DFT results

OFR2 gives molybdenum monoarsenide [P$\bar{6}$m2] a density of electronic states g(E) within roughly 0.4 eV on either side of the Fermi level of 0.479 states/eV per atom.
PBEsol predicts that Au$_{2}$WTaZr$_{4}$ [P4/mmm] ((1,1) superlattice) has a density of electronic states g(E) within roughly 0.4 eV on either side of the Fermi level of 0.902 states/eV per atom.
HSE06 gives Ir4GaSn2Pb [P-6m2] (1 + 1 superlattice) a density of electronic states g(E) within roughly 0.4 eV on either side of the Fermi level of 0.306 states/eV per atom.
rSCAN predicts that Al$_{5}$W [P6$_{3}$22] has a density of electronic states g(E) within roughly 0.4 eV on either side of the Fermi level of 0.171 states/eV per atom.
PBEsol gives Co2TiSi2 [I4/mmm] a density of electronic states g(E) within roughly 0.4 eV on either side of the Fermi level of 0.638 states/eV per atom.
r²SCAN predicts that AlWNb$_{2}$ [P4/mmm] has a density of electronic states g(E) within roughly 0.4 eV on either side of the Fermi level of 0.655 states/eV per atom.
r2SCAN+rVV10 gives Ni$_{2}$TiSi$_{2}$ [I4/mmm] a density of electronic states g(E) within roughly 0.4 eV on either side of the Fermi level of 0.652 states/eV per atom.
LDA gives In$_{4}$RhCo [Pmmm] ((2,2) superlattice) a density of electronic states g(E) within roughly 0.4 eV on either side of the Fermi level of 0.601 states/eV per atom.
LDA gives Y2Ag2SiGe [P-3m1] (2 + 2 superlattice) (remark: doubtful: the k-mesh, or the interpolation on it, may be too coarse) a density of electronic states g(E) within roughly 0.4 eV on either side of the Fermi level of 0.381 states/eV per atom.
r²SCAN gives InZr$_{6}$Hf [P$\bar{6}$m2] a density of electronic states g(E) within roughly 0.4 eV on either side of the Fermi level of 0.892 states/eV per atom.
mTASK predicts that Al$_{3}$Ta$_{4}$Si$_{3}$ [P2/m] ((1,1) superlattice) has a density of electronic states g(E) within roughly 0.4 eV on either side of the Fermi level of 0.394 states/eV per atom.
HSE06 predicts that TiNiSi-type NiMnSi has a density of electronic states g(E) within roughly 0.4 eV on either side of the Fermi level of 0.236 states/eV per atom, a spin polarization around the Fermi energy of -3.29 % and a max. atomic spin moment m$_{s}$ of 3.528 μ_B.
r²SCAN gives PbSnRh$_{10}$ [Cmmm] ((2,2) superlattice) a density of electronic states g(E) within roughly 0.4 eV on either side of the Fermi level of 1.183 states/eV per atom.
PBEsol gives AgPtCu2 [P2/c] (4 + 4 superlattice) a density of electronic states g(E) within roughly 0.4 eV on either side of the Fermi level of 0.354 states/eV per atom.
HSE06 gives Ni$_{2}$Nb [Fd$\bar{3}$m] a density of electronic states g(E) within roughly 0.4 eV on either side of the Fermi level of 1.124 states/eV per atom.
LDA gives PdCoHf$_{2}$ [Amm2] a density of electronic states g(E) within roughly 0.4 eV on either side of the Fermi level of 0.734 states/eV per atom.
vdW-DF-cx predicts that BiSn$_{2}$Cu$_{4}$Sb [P$\bar{6}$m2] ((1,1) superlattice) has a density of electronic states g(E) within roughly 0.4 eV on either side of the Fermi level of 0.385 states/eV per atom.
LDA predicts that B2 ruthenium monosilicide has a density of electronic states g(E) within roughly 0.4 eV on either side of the Fermi level of 0.155 states/eV per atom.
LDA (VWN) predicts that MoWNi6 [P4/mmm] (1 + 1 superlattice) has a density of electronic states g(E) within roughly 0.4 eV on either side of the Fermi level of 1.518 states/eV per atom.
N12 predicts that Ta$_{3}$Te [Pm$\bar{3}$n] has a density of electronic states g(E) within roughly 0.4 eV on either side of the Fermi level of 0.500 states/eV per atom.
TM predicts that Fe$_{3}$Mo [Cmcm] has a density of electronic states g(E) within roughly 0.4 eV on either side of the Fermi level of 0.883 states/eV per atom, a spin polarization around the Fermi energy of 22.85 % and a max. atomic spin moment m$_{s}$ of 2.536 μ_B.
N12 predicts that Y$_{5}$C [R$\bar{3}$m] has a density of electronic states g(E) within roughly 0.4 eV on either side of the Fermi level of 1.290 states/eV per atom.
PBEsol gives Ga$_{8}$La$_{2}$MgCa [P$\bar{4}$m2] ((1,1) superlattice) a density of electronic states g(E) within roughly 0.4 eV on either side of the Fermi level of 0.569 states/eV per atom.
PBEsol gives CuAgSc$_{2}$ [Cmcm] a density of electronic states g(E) within roughly 0.4 eV on either side of the Fermi level of 0.885 states/eV per atom.
LDA gives CoVSi [P6$_{3}$/mmc] a density of electronic states g(E) within roughly 0.4 eV on either side of the Fermi level of 1.036 states/eV per atom.
HSE06 predicts that PbInPt$_{5}$Cu$_{5}$ [Pmm2] ((2,2) superlattice) has a density of electronic states g(E) within roughly 0.4 eV on either side of the Fermi level of 0.310 states/eV per atom.
r²SCAN predicts that RuMoSi [P$\bar{6}$m2] has a density of electronic states g(E) within roughly 0.4 eV on either side of the Fermi level of 0.439 states/eV per atom.
r²SCAN gives CuCoTi [Cmcm] a density of electronic states g(E) within roughly 0.4 eV on either side of the Fermi level of 0.452 states/eV per atom.
WC predicts that Hf₄ZnSn [P4/mmm] (superlattice with a 1 + 1 repeat) has a density of electronic states g(E) within roughly 0.4 eV on either side of the Fermi level of 0.663 states/eV per atom.
r²SCAN predicts that AlZrHf [C2/m] ((2,2) superlattice) has a density of electronic states g(E) within roughly 0.4 eV on either side of the Fermi level of 0.791 states/eV per atom.
PBEsol gives chromium monophosphide [P6$_{3}$/mmc] a density of electronic states g(E) within roughly 0.4 eV on either side of the Fermi level of 0.586 states/eV per atom.
r²SCAN gives TaTiIr2Rh2Zn2 [P-4m2] (1 + 1 superlattice) (remark: doubtful: the average over energy may be far from the value at the Fermi level itself, and can even change the other way) a density of electronic states g(E) within roughly 0.4 eV on either side of the Fermi level of 0.288 states/eV per atom.